formula & space group & case & theory & result \\
\hline
Ag9Cu (110) & P4/mmm, no. 123 & film thickness 6.1 Å & r²SCAN & surface formation energy 1.05 J/m^2 \\
MoRu2Ni & - & film with its surfaces parallel to the (100) planes, thickness ≈ 8 Å, indexed as {11-20} in the underlying hexagonal cell, Pt substituted for the outermost Ni & r²SCAN & electron work function 4.57 eV \\
Rb2KTeH & P4/mmm, no. 123 & neutral interstitial K, supercell size: 40 atoms & HSE06 & computed largest gap near E_F 3.174 eV; computed HOMO-LUMO gap 0.000 eV \\
RhIn2 (10-10) & P-62m, no. 189 & film thickness 19.2 Å & r²SCAN & electronic DOS in a window of about ±0.2 eV centered on the Fermi energy 0.411 states/eV per atom \\
ordered InP0.5Sb0.5 & P3m1, no. 156 & - & vdW-DF3-opt1 & electronic DOS in a window of about ±0.4 eV centered on the Fermi energy 0.081 states/eV per atom \\
CuNb2Se6 & - & nanosheet & mBEEF & electronic DOS in a window of about ±0.4 eV centered on the Fermi energy 0.349 states/eV per atom \\
Y5RuAg4 & - & film with its surfaces parallel to the (101) planes, roughly 10 angstroms thick, using the ordered phase's crystallographic axes & MGGAC & electron work function 3.52 eV \\
ordered CoGa0.2Al0.8 (110) & P4/mmm, no. 123 & film thickness 8.0 Å & LDA & electron work function 5.05 eV \\
perovskite RbCuF3 (100) & I4/mcm, no. 140 & film thickness 8.8 Å & HSE06 & electron work function 6.17 eV \\
Sr3PtGa3Ge2 & P-62m, no. 189 & - & PBEsol & formation enthalpy -0.61 eV atom⁻¹ \\
AlBN2 (010) & Pc, no. 7 & film thickness 11.3 Å & HISS & computed band gap 4.66 eV \\
RuIrCuAl (110) & P4mm, no. 99 & film thickness 4.0 Å & r²SCAN & surface formation energy 2.19 J/m^2 \\
MnCo2Al & Fm-3m, no. 225 & Sn on the Mn site, 1 out of 8 & PBEsol & lattice parameter a 5.668 Å; doped-site bond distance d_avg, averaged over the 8 nearest neighbours 2.511 Å; lattice volume change on a per-atom basis 2.304 % \\
In4NAs2Sb & Cm, no. 8 & - & PET-OMAD-S (machine-learned potential) & volume 26.2 Å³/atom \\
PtNi3CuAl3 & P4mm, no. 99 & Co on the Pt site, 1 out of 4 & PBEsol & ΔE_sub 1.05 eV \\
Ti2TaMo3 (11-20) & P3m1, no. 156 & film thickness 6.8 Å & r²SCAN & electron work function 4.70 eV \\